| crystal | space group | system | theory | remark | ΔE_sub [eV] |
|---|---|---|---|---|---|
| HfZr2N3 | No. 164 | N-site O (site 4 of 4), 1 in every 18 substituted | DFT-PBE | - | -1.79 |
| ordered W0.5Mo0.5N | No. 156 | W-site Nb (site 2 of 2), 1 in every 8 substituted | AM05 | doubtful: it includes the strain energy of another functional's geometry | -1.73 |
| Cs4AgAu3O4 | No. 42 | Au-site Co (site 1 of 2), 1 in every 9 substituted | DFT-PBEsol | - | 0.27 |
| CdBeSeTe | No. 156 | Se-site I, 1 in every 9 substituted | PBEsol+D3(BJ) | doubtful: it includes the strain energy of another functional's geometry | 1.44 |
| YLuO3 | P3m1 | Ti substituting for Y, 1 in 6 | PET-OMat-S+D3(BJ) (machine-learned potential) | - | 2.46 |
| TaS2 | - | S-site P in a sheet, 1 in every 24 substituted | DFT-PBE | - | 1.89 |
| ordered Hf0.5Ti0.5Se2 | No. 7 | Se-site Sb (site 3 of 4), 1 in every 16 substituted | DFT-PBEsol | - | 1.70 |
| Mg2Cd4Se3Te3 | P3m1 | Sb substituting for Cd (site 2 of 4), 1 in 12 | DFT-PBE | doubtful: it includes the strain energy of another functional's geometry | 2.15 |
| TiSiC2 | No. 160 | Si-site Al, -1% biaxial strain in the (0001) plane (indexed on the ordered cell), 1 in 16 | DFT (LDA) | doubtful: it includes the strain energy of another functional's geometry | 1.44 |
| Ge3Si13 | P1 | Al substituting for Si (site 4 of 13), 1 in 26 | DFT-r2SCAN | - | 0.77 |
| ordered Si0.5Sn0.5 | No. 51 | Sn-site S, 1 in every 16 substituted | RPBE | doubtful: it includes the strain energy of another functional's geometry | -0.70 |
| SnMoSe4 | No. 187 | Sn-site In, 1 in every 4 substituted | DFT (LDA) | doubtful: it includes the strain energy of another functional's geometry | -0.37 |
| Mo4S6SeTe | No. 6 | S-site Br (site 5 of 6), 1 in every 12 substituted | PET-OMat-S+D3(BJ) (machine-learned potential) | - | 0.88 |
| Ge3N4 | No. 220 | Ge-site Sn, 1 in every 12 substituted | SCAN | doubtful: it includes the strain energy of another functional's geometry | 0.95 |
| MgHgSeTe | R3m | I substituting for Te (next to 3 Hg and 1 Mg), 1 in 8 | DFT-r2SCAN | - | 0.10 |
| SnSi2Ge3 | No. 156 | Sn-site In, 1 in every 4 substituted | DFT-PBEsol | doubtful | 0.15 |